First-principles data

non-crystalline InGaZnO<sub>4</sub> carrying 6.9 OH per nm² of surface, surface O atom (bonded to Ga, and to Hf of the adsorbate; 0.5 Å below the adsorbate-free surface's top heavy atom) beside the adsorbed product of the step O-Hf(NMe2)3* + H2O → O-Hf(NMe2)2(OH)* + HNMe2 (earlier: Hf(NMe2)4 binds at O-H and loses NMe2 as HNMe2), coverage 0.86 per nm² by PBEsol ΔSCF on r²SCAN+rVV10 geometries (remark: its lab check passed, but had no case like this; one small patch, and a learned potential made the glass; the surface is metastable, as it has a lower form; the product may have lower forms) -> O 1s BE (vs. E<sub>vac</sub> of the adsorbate-free surface, one-point calibration to experiment) 535.16 eV, ΔBE(O 1s) vs. the substrate peak 0.51 eV
amorphous SiO<sub>2</sub> surface with OSiMe3 and OH densities of 2.1 and 2.1 nm⁻², respectively, O atom (in CO; bonded to C) of reacted CO (turned into C2H3O (with CH3 from the slab, on Si)), coverage 0.69 per nm² by PBEsol ΔSCF on r²SCAN+rVV10 geometries (remark: its lab check passed, but had no case like this; one small patch, and a learned potential made the glass; the surface is metastable, as it has a lower form; other products may be lower) -> O 1s BE (vs. E<sub>vac</sub> of the adsorbate-free surface, one-point calibration to experiment) 536.60 eV, ΔBE(O 1s) vs. the substrate peak -0.94 eV
H/Ge(100)-(2×1) (1 ML, one H per dimer atom), O atom (in Cl2MoO2; bonded to Mo, and to Ge of the surface) of reacted MoO2Cl2 (inserted into a surface Ge-Ge bond), coverage 0.78 per nm² by HSE06 ΔSCF on r²SCAN+rVV10 geometries (remark: its lab check passed, but had no case like this; other products may be lower; less sure, as electrons probably drifted into a level that the hole pulls down) -> O 1s BE (vs. E<sub>vac</sub> of the adsorbate-free surface, one-point calibration to experiment) 535.69 eV
amorphous Al<sub>2</sub>O<sub>3</sub> capacitor with TiN(001) electrodes and 5.2 excess O atoms per nm², added O atom (bonded to 6 Ti at 2.17 to 2.21 Å; 4.3 Å into the electrode from the electrode's outer plane) at O on N's site (4.3 Å into the electrode from the electrode's outer plane) in a stack by PBEsol ΔSCF on r²SCAN geometries (remark: atoms' shifts narrowly missed their lab check; one small model of the interface; the stack has a lower, rebuilt form) -> O 1s core-electron binding energy (CEBE) from the Fermi level, with one-line calibration to experiment 531.57 eV
bare anatase TiO2(101), surface O atom (bonded to 2 Ti, and to Mg of the adsorbate; level with the adsorbate-free surface's top heavy atom; one of 2 alike) beside intact adsorbed MgCp2, coverage 0.86 per nm² by HSE06 ΔSCF on r²SCAN+rVV10 geometries (remark: its lab check passed, but had no case like this; partly dissociated, with a bond stretched by over 18%) -> O 1s BE (vs. E<sub>vac</sub> of the adsorbate-free surface, one-point calibration to experiment) 535.59 eV, ΔBE(O 1s) vs. the substrate peak -0.06 eV
AlN (10-10) face with all top aluminum sites singly occupied by NH<sub>2</sub> and all top nitrogen sites singly occupied by hydrogen, O atom (in C3H10AlN2O; bonded to C and Al; accepting 2 H bonds from N) of the adsorbed product of the step N-AlMe(OiPr)* + N2H4 → N-Al(OiPr)(NHNH2)* + CH4 (earlier: AlMe2(OiPr) monomer binds at N-H and loses Me as CH4), coverage 1.08 per nm² by PBEsol ΔSCF on r²SCAN+rVV10 geometries (remark: its lab check passed, but had no case like this; the product may have lower forms) -> O 1s BE (vs. E<sub>vac</sub> of the adsorbate-free surface, one-point calibration to experiment) 535.26 eV
hydroxylated (0001) slab of wurtzite ZnO (bridging OH: 5.6 nm⁻²), surface O atom (bonded to H and 2 Zn; donating an H bond to O; 0.1 Å above the adsorbate-free surface's top heavy atom) beside intact adsorbed H2O, coverage 0.92 per nm² by r²SCAN ΔSCF on r²SCAN+rVV10 geometries (remark: the slab has an unscreened polarization field; the slab's own field lowers the top's lines by roughly 0.2 eV against the substrate's; a bond of the surface opens) -> O 1s BE (vs. E<sub>vac</sub> of the adsorbate-free surface, one-point calibration to experiment) 533.82 eV, ΔBE(O 1s) vs. the substrate peak 0.54 eV, initial-state contribution to the substrate-referenced oxygen 1s binding-energy shift -0.37 eV
bare C54-TiSi2(001), O atom (bonded to C and Si, and to Ti of the surface) of intact adsorbed SiMe3(OMe), coverage 0.64 per nm² by RPBE ΔSCF on r²SCAN+rVV10 geometries (remark: its lab check passed, but had no case like this; the thin slab distorts; the surface is metastable, as it has a lower form; at best metastable, as a reacted form is lower; a bond of the surface opens) -> E<sub>B</sub>(O 1s) (E<sub>F</sub> = 0, calibrated to one experimental line) 533.53 eV
bare W(110), O atom (in C4O4W; bonded to C, and to 2 W of the surface) of the adsorbed product of the step W(CO)5* → W(CO)4* + CO* (earlier: W(CO)6 dissociates at its bond to CO), coverage 0.88 per nm² by RPBE ΔSCF on r²SCAN+rVV10 geometries (remark: its lab check passed, but had no case like this; the product may have lower forms) -> E<sub>B</sub>(O 1s) (E<sub>F</sub> = 0, calibrated to one experimental line) 531.19 eV
bare β-Ga<sub>2</sub>O<sub>3</sub> (010) surface, surface O atom (bonded to 2 Ga, and to Hf of the adsorbate; 0.5 Å above the adsorbate-free surface's top heavy atom) beside intact adsorbed HfCl4, coverage 0.73 per nm² by HSE06 ΔSCF on r²SCAN+rVV10 geometries (remark: its lab check passed, but had no case like this; the surface is metastable, as it has a lower form; at best metastable, as a reacted form is lower; a bond of the surface opens) -> O 1s BE (vs. E<sub>vac</sub> of the adsorbate-free surface, one-point calibration to experiment) 537.26 eV, ΔBE(O 1s) vs. the substrate peak 0.97 eV
(0001)-oriented α-Al<sub>2</sub>O<sub>3</sub> with its surface hydroxylated to 15.3 bridging OH per nm², O atom (in C4H10AlO4; bonded to O and Al) of the adsorbed product of the step O-AlMe(OiPr)* + O3 → O-Al(OiPr)(OOOMe)* (earlier: AlMe2(OiPr) monomer binds at O-H and loses Me as CH4), coverage 0.73 per nm² by HSE06 ΔSCF on r²SCAN+rVV10 geometries (remark: its lab check passed, but had no case like this; the product may have lower forms) -> O 1s BE (vs. E<sub>vac</sub> of the adsorbate-free surface, one-point calibration to experiment) 536.34 eV, ΔBE(O 1s) vs. the substrate peak 2.19 eV
(0001) face of hexagonal-phase La<sub>2</sub>O<sub>3</sub> after hydroxylation, with OH at an areal density of 10.0 nm⁻², surface O atom (bonded to H and 2 La; 0.1 Å above the adsorbate-free surface's top heavy atom) beside the adsorbed product of the step O-Zr(NEtMe)3* + H2O → O-Zr(NEtMe)2(OH)* + HNEtMe (earlier: Zr(NEtMe)4 binds at O-H and loses NEtMe as HNEtMe), coverage 0.83 per nm² by PBEsol ΔSCF on r²SCAN+rVV10 geometries (remark: its lab check passed, but had no case like this; one of several forms of this termination; the surface is metastable, as it has a lower form; the product may have lower forms; a little less sure, as it converged slowly) -> O 1s BE (vs. E<sub>vac</sub> of the adsorbate-free surface, one-point calibration to experiment) 534.40 eV
bare Cu(110), O atom (in ClMoO2; bonded to Mo, and to 2 Cu of the surface) of the adsorbed product of the step MoO2Cl2 → MoO2Cl* + Cl*, coverage 0.93 per nm² by r²SCAN ΔSCF on r²SCAN+rVV10 geometries (remark: its lab check passed, but had no case like this; not fully relaxed in its magnetic state; the product may have lower forms) -> E<sub>B</sub>(O 1s) (E<sub>F</sub> = 0, calibrated to one experimental line) 530.27 eV
Ru(0001)/a-SiO<sub>2</sub>/Ru(0001) MIM structure with 1.1 added oxygen atoms per nm², O atom (bonded to 1 Si at 1.62 Å and 1 Ru at 1.98 Å with an angle of 117°; 3.2 Å from the defect's centre; 1.9 Å into the amorphous SiO2 from the electrode's outer plane) at Si on Ru's site (in the electrode's outer plane) in a stack by PBEsol ΔSCF on r²SCAN geometries (remark: atoms' shifts narrowly missed their lab check; one small model of the interface; the oxide's binding energies are probably too high) -> O 1s core-electron binding energy (CEBE) from the Fermi level, with one-line calibration to experiment 529.66 eV
W(001)/Hf<sub>0.5</sub>Zr<sub>0.5</sub>O<sub>2</sub> (orthorhombic)/W(001) + 6.0 O/nm², O atom (bonded to 3 W at 2.08 to 2.29 Å and 1 Zr at 2.22 Å; 1.4 Å from the defect's centre; 0.3 Å outside the electrode's outer plane that the polarization points towards) at a W vacancy (in the electrode's outer plane that the polarization points towards) in a stack by PBEsol ΔSCF on r²SCAN geometries (remark: atoms' shifts narrowly missed their lab check; one small model of the interface; the stack has a lower, rebuilt form; includes a wider rearrangement of the stack; atoms move off their sites; the oxide's binding energies are probably too high) -> O 1s core-electron binding energy (CEBE) from the Fermi level, with one-line calibration to experiment 530.65 eV
Ir(111), with a quarter layer of O in fcc hollows (2×2), O atom (in C4CrO4; bonded to C; one of 3 alike) of reacted Cr(CO)6 (split into C4CrO4 (on Ir), CO2 (with O from the slab, with no bond to the surface) and CO (on Ir)), coverage 0.98 per nm² by r²SCAN ΔSCF on r²SCAN+rVV10 geometries (remark: its lab check passed, but had no case like this; other products may be lower) -> E<sub>B</sub>(O 1s) (E<sub>F</sub> = 0, calibrated to one experimental line) 532.05 eV